{"compound": "Pb5Si3", "space_group": "Pm", "method": "PBEsol", "cell volume per atom [Å^3/atom]": 32.1}
{"compound": "BiAlTe₃", "space_group": "P2₁/m, monoclinic", "method": "SCAN", "calculated bandgap energy [eV]": 0.23}
{"compound": "Mg₂CdZn₃Te₆", "space_group": "P3m1, trigonal", "method": "PBEsol", "remark": "without LO-TO splitting", "maximum zone-center phonon frequency (no LO-TO splitting) [cm⁻¹]": 287}
{"compound": "ordered CuIn₀.₅Al₀.₅S₂", "space_group": "I4̄2m, tetragonal", "system": "[001] axis strained uniaxially by -3%", "method": "HSE06", "calculated smallest valence-to-conduction band gap at the same k-point [eV]": 1.750, "E_strain [meV per atom]": 2.998, "stress along the uniaxial loading direction (positive for tension) [GPa]": -1.562}
{"compound": "Hf2TaIr", "space_group": "P4/mmm", "method": "PBEsol", "remark": "without LO-TO splitting", "maximum zone-center phonon frequency (no LO-TO splitting) [cm⁻¹]": 174}
{"compound": "CSi₅", "space_group": "P3m1, trigonal", "method": "r2SCAN", "remark": "doubtful: it includes the strain energy of another functional's geometry", "ΔEf [eV per atom]": 0.27}
{"compound": "silicon phosphide", "space_group": "P6₃/mmc, hexagonal", "method": "PET-MAD-S 1.6 (machine-learned potential)", "remark": "doubtful: it includes the strain energy of another functional's geometry", "energy relative to the R3̄m phase [meV per atom]": 317.5}
{"compound": "ScTaC₂", "space_group": "R3̄m, rhombohedral", "method": "r²SCAN+SOC", "ΔEf [eV per atom]": -0.89}
{"compound": "Bi₂Sn₃P₆", "space_group": "R3m, rhombohedral", "method": "SevenNet-l3i5 (machine-learned potential)", "cell volume per atom [Å^3/atom]": 23.1}
{"compound": "Be3HgTe4", "space_group": "P-43m", "method": "WC", "remark": "without LO-TO splitting", "maximum zone-center phonon frequency (no LO-TO splitting) [cm⁻¹]": 475}
{"compound": "ZrGe5Ta2C2", "space_group": "I4/mmm", "method": "HSE06", "ΔEf [eV per atom]": 0.86}
{"compound": "Sn₃PbS₂Se₂", "space_group": "C2/m, monoclinic", "method": "r2SCAN", "ρ_calc [g/cm³]": 6.168, "average nearest-neighbor distance [Å]": 2.923, "a [Å]": 13.98, "cell length b [Å]": 4.209, "lattice parameter c [Å]": 7.293, "angle between the a and c axes of the conventional cell [degrees]": 99.89}